Simulation summary

GeSSe, two-dimensional crystal, at the lattice parameters of SnSSe
functional: HSE06
calculated minimum vertical band gap: 1.481 eV

LiCsH₄SO₅ in No. 8, (001)-plane biaxial strain: +3%
functional: HSE06@PBE
calculated minimum vertical band gap: 5.940 eV